DFT results

Task: estimate the r²SCAN with HSE06 band edges result for a vanadium-on-Y substitution in y-YPS (remark: further charges may be stable).
Answer: photoluminescence linewidth at 300 K for recombination of a valence-band hole with the defect in charge state -1 0.73 eV

Task: estimate the r²SCAN with HSE06 band edges result for interstitial Ga in monoclinic gallium sesquioxide (under the most favorable growth conditions for the defect).
Answer: ΔE_f(q = +1) with the Fermi energy at the VBM 0.96 eV